Computed values

With vdW-DF3-opt1, we obtain for trigonal Ba1 Ge1 O6 Os1(11-20) (space group P312, no. 149) (7.7 Å film) a conduction band minimum below the vacuum level of 4.94 eV.